{"compound": "MoO2Cl2* → MoOCl2* + O* on Mo(110) already carrying 10.7 × 10¹⁴ NH/cm²", "system": "supercell area of 1.12 nm²", "method": "r2SCAN+rVV10//rev-vdW-DF2", "remark": "the same calculation in rev-vdW-DF2 missed its lab check on clean surfaces' barriers; the layer rearranges into a higher form than its reference, and a lower one may exist", "energy barrier for the surface reaction from the adsorbed initial state [eV]": 0.91, "apparent activation barrier, referenced to the gas-phase reactant [eV]": -2.25, "TS energy shift, covered minus clean surface, gas-referenced [eV]": 2.96}
{"compound": "SiH2Br* → SiH2* + Br* on the Si-terminated tetragonal MoSi2(112) surface", "method": "RPBE//rev-vdW-DF2", "energy barrier for the surface reaction from the adsorbed initial state [eV]": 0.53}
{"compound": "*Al(N(CH3)2)(acac) → *Al(acac) + *N(CH3)2 over Al3Sc(111) (Al/Sc termination, acac = acetylacetonate)", "system": "acac: acetylacetonate", "method": "rev-vdW-DF2", "remark": "this method missed its lab check", "energy barrier for the surface reaction from the adsorbed initial state [eV]": 1.05}
{"compound": "reaction Me-amd* → CH3NC(CH3)NCH2* + H* on Al/Co-terminated CoAl(110)", "system": "Me-amd: N,N'-dimethylacetamidinate", "method": "rev-vdW-DF2", "remark": "this method missed its lab check; the program warned about an electronic state", "energy barrier for the surface reaction from the adsorbed initial state [eV]": 0.37}
{"compound": "elementary step CH3CN* + * → CH2CN* + H* on Co(0001)", "method": "RPBE//rev-vdW-DF2", "energy barrier for the surface reaction from the adsorbed initial state [eV]": 1.07, "apparent activation barrier, referenced to the gas-phase reactant [eV]": 0.36}
{"compound": "decomposition of CO* into C* and O* over Ru(0001) with a pre-existing adlayer of 9.8 CO/nm²", "system": "supercell area of 1.02 nm²", "method": "rev-vdW-DF2", "remark": "this method missed its lab check on clean surfaces' barriers", "energy barrier for the surface reaction from the adsorbed initial state [eV]": 2.47, "Ea of the reverse step, with the products adsorbed apart as the reference [eV]": 1.95, "apparent activation barrier, referenced to the gas-phase reactant [eV]": 0.73, "TS energy shift, covered minus clean surface, gas-referenced [eV]": 0.73}
{"compound": "the reaction Ta(NH)I* → TaNI* + H* on N-terminated ε-TaN(10-11)", "method": "optB88-vdW//rev-vdW-DF2", "remark": "the same calculation in rev-vdW-DF2 missed its lab check", "energy barrier for the surface reaction from the adsorbed initial state [eV]": 0.89}
{"compound": "reaction Al(C2H5)2(acac)* → Al(C2H5)2* + acac* on Al-terminated θ-CuAl2(001)", "system": "acac: acetylacetonate", "method": "RPBE//rev-vdW-DF2", "remark": "the surface itself rearranges; DFT didn't follow the whole path", "energy barrier for the surface reaction from the adsorbed initial state [eV]": 0.97, "apparent activation barrier, referenced to the gas-phase reactant [eV]": 0.78}
{"compound": "reaction Rh(cyclo[CH2CHCHCHCHCH])(EtCp)* → Rh(EtCp)* + cyclo[CH2CHCHCHCHCH]* on Rh(211)", "method": "r2SCAN+rVV10//rev-vdW-DF2", "remark": "the same calculation in rev-vdW-DF2 missed its lab check; a bond is so stretched that an adsorbate may be little more than its pieces; the slab's lower magnetic state isn't used", "energy barrier for the surface reaction from the adsorbed initial state [eV]": 0.34}
{"compound": "elementary step NHNH* + * → NHN* + H* on Ir(111)", "method": "r2SCAN+rVV10//rev-vdW-DF2", "remark": "the same calculation in rev-vdW-DF2 missed its lab check", "energy barrier for the surface reaction from the adsorbed initial state [eV]": 0.90, "apparent activation barrier, referenced to the gas-phase reactant [eV]": -1.51}
{"compound": "RhF2* → RhF* + F* on Al/Rh-terminated RhAl(110)", "method": "rev-vdW-DF2", "remark": "this method missed its lab check; further bonds break past the saddle", "energy barrier for the surface reaction from the adsorbed initial state [eV]": 0.46}
{"compound": "decomposition of surface-bound Al(C2H5)Br2 to surface-bound AlBr2 and C2H5 on aluminum-terminated Al3Ta(110)", "method": "r2SCAN+rVV10//rev-vdW-DF2", "remark": "the same calculation in rev-vdW-DF2 missed its lab check; the saddle is mainly another motion than the bond's breaking", "energy barrier for the surface reaction from the adsorbed initial state [eV]": 0.68, "apparent activation barrier, referenced to the gas-phase reactant [eV]": -1.60}
{"compound": "decomposition of surface-bound Ta(CO)4 to surface-bound Ta(CO)3 and CO on silicon-terminated TaSi2(10-12)", "method": "rev-vdW-DF2", "remark": "this method missed its lab check; the surface itself rearranges; the barrier may be too low, as DFT didn't follow the whole path", "energy barrier for the surface reaction from the adsorbed initial state [eV]": 0.37}
{"compound": "Br atom transfer from adsorbed SiBr2Cl to the Si-terminated Mo3Si(110) surface, leaving SiBrCl*", "method": "optB88-vdW//rev-vdW-DF2", "remark": "the same calculation in rev-vdW-DF2 missed its lab check", "energy barrier for the surface reaction from the adsorbed initial state [eV]": 0.22}
{"compound": "the reaction Mo(N(CH3)2)2* → Mo(N(CH3)2)* + N(CH3)2* on Mo/N-terminated β-Mo2N(001)", "method": "rev-vdW-DF2", "remark": "this method missed its lab check; the saddle has no imaginary mode on a rigid slab; an earlier saddle may be higher", "energy barrier for the surface reaction from the adsorbed initial state [eV]": 1.11}
{"compound": "F atom transfer from adsorbed SiH2F to the Si-terminated Mo5Si3(110) surface, leaving SiH2*", "method": "optB88-vdW//rev-vdW-DF2", "remark": "the same calculation in rev-vdW-DF2 missed its lab check", "energy barrier for the surface reaction from the adsorbed initial state [eV]": 1.17}